DFT results

Formula; Case; Functional; Remark; Isotropic component of the ¹⁷O hyperfine tensor [MHz]; Smallest-magnitude principal value of the ¹⁷O hyperfine tensor [MHz]; ¹⁷O hyperfine tensor eigenvalue of second-largest magnitude [MHz]; Principal ¹⁷O hyperfine coupling constant of largest magnitude [MHz]
a-InGaZnO₄ (low density, 5.53 g/cc); "O atom (neighbours Ga at 2.01 Å (which has 4 O), In at 2.08 Å (3 O), In at 2.16 Å (5 O), In at 2.16 Å (5 O); 4.01 Å from the defect) at an O vacancy holding one H (charge 0; as H on metal; the missing O was bonded to 2 In, 1 Ga and 1 Zn; nearest metals Ga at 1.8 Å, In at 2.0 Å, In at 2.5 Å, Zn at 2.6 Å and In at 3.2 Å)"; LAK on r2SCAN geometries; "not checked against measurements; a learned potential made the glass; this form is never the stable one in HSE06"; -64.5; -51.1; -51.2; -91.2